{"compound": "double perovskite La2FeCoO6", "space_group": "R-3, No. 148", "system": "(11-20) face, 10.9-Å-thick slab", "method": "AM05", "work function [eV]": 4.69}
{"compound": "Ge2Si", "space_group": "Cmc21, No. 36", "method": "HSE", "calculated band gap [eV]": 0.82}
{"compound": "Ti2Co3Al", "space_group": "Cmmm, No. 65", "method": "GGA-PBEsol", "longitudinal speed of sound in a polycrystal [km/s]": 6.667, "transverse speed of sound in a polycrystal [km/s]": 3.582, "elastic Debye temperature [K]": 516.1}
{"compound": "Ti2MnFe", "space_group": "P4/mmm, No. 123", "system": "(110) face, 8.3-Å-thick slab", "method": "GGA-PBEsol", "magnetic moment [μB per atom]": 0.38}
{"compound": "MgYSn2", "space_group": "I4/mmm, No. 139", "method": "r²SCAN", "formation energy [eV per atom]": -0.45}
{"compound": "VRuRhZn", "space_group": "F-43m, No. 216", "system": "(110) face, 6.3-Å-thick slab", "method": "r²SCAN+SOC", "density of states within about 0.2 eV of the Fermi level [states/eV per atom]": 0.848}
{"compound": "diamond cubic tin", "method": "r²SCAN+rVV10", "density of states within about 0.4 eV of the Fermi level [states/eV per atom]": 0.058}
{"compound": "Fe6CoGe", "space_group": "P4/mmm, No. 123", "system": "Ir_{Co} center, 1/4 substitution", "method": "r²SCAN", "substitution energy [eV]": 0.05}
{"compound": "α-WB", "space_group": "I41/amd", "method": "OFR2", "calculated band gap [eV]": 0.00, "lab value": "band gap 0 eV (a metal, no gap)"}
{"compound": "Y2S2Se", "space_group": "Immm, No. 71", "method": "HSE", "remark": "doubtful", "hole mass (harmonic mean over directions) [m_e]": 0.672}
{"compound": "CrSeI", "space_group": "P21/m, No. 11", "system": "isolated sheet, 1L nanosheet", "method": "TM", "remark": "doubtful: it includes the strain energy of another functional's geometry", "formation energy [eV per atom]": -0.60}
{"compound": "Cs3H2F", "space_group": "I4/mmm, No. 139", "system": "(110) face, 6.1-Å-thick slab", "method": "r²SCAN", "surface energy [J/m²]": 0.11}
{"compound": "NbW2C3", "space_group": "P-6m2, No. 187", "method": "r²SCAN+D3(BJ)", "density of states within about 0.4 eV of the Fermi level [states/eV per atom]": 0.361}
{"compound": "Ga8TeSe5S2", "space_group": "P1", "system": "neutral Te-on-Ga antisite (site 6 of 8), 32-atom cell", "method": "rVV10", "remark": "doubtful", "net spin moment of the cell [μB]": 0.335, "largest spin moment on one atom [μB]": 0.099}
{"compound": "BaLaAs", "space_group": "Fmmm, No. 69", "method": "GGA-PBEsol", "remark": "doubtful: it relaxed to a cell whose proportions differ from the given one's by over 8%", "elastic Debye temperature [K]": 175.8}
{"compound": "CaLaNi4In2", "space_group": "Pmm2", "system": "neutral La-on-In antisite (site 1 of 2), 32-atom cell, from the pure elements", "method": "r²SCAN", "formation energy [eV]": 1.09}